DFT results

Q: What does r2SCAN give for orthorhombic ZrSn$_{3}$O$_{8}$ (#47)?
A: The shear modulus is 98 GPa and the modulus of elasticity in tension is 253 GPa.

Task: estimate the r2SCAN+rVV10 result for monoclinic V$_{2}$WO$_{8}$ (#8).
Answer: calculated energy gap 1.54 eV

Q: What does r2SCAN+U give for monoclinic NiGeO$_{3}$(110) (#15)?
A: The surface energy is 1.02 J/m^2.

Task: estimate the r2SCAN result for cubic Nb$_{3}$Ir$_{4}$In$_{2}$Sb$_{3}$ (#215).
Answer: electronic part of the relative permittivity at the r²SCAN level 19.50

Q: What does r2SCAN give for Cu2BeO2 (I41/acd)?
A: The electronic part of the relative permittivity at the r²SCAN level is 4.74.

Q: What does r2SCAN's bands fitted to HSE06's (with spin-orbit coupling) give for rhombohedral Sc$_{2}$CO (#166) (temperature: 300, bands: hse06, doping: 19)?
A: The E$_{g}$ used (HSE06+SOC, < 0 for band overlap) is 0.38 eV.

Task: estimate the HSE06 result for trigonal Ge$_{2}$As$_{2}$Te$_{5}$ (#164).
Answer: calculated energy gap 0.44 eV

Task: estimate the optB86b-vdW result for trigonal TcPt$_{2}$ (#164).
Answer: enthalpy of formation -0.11 eV/atom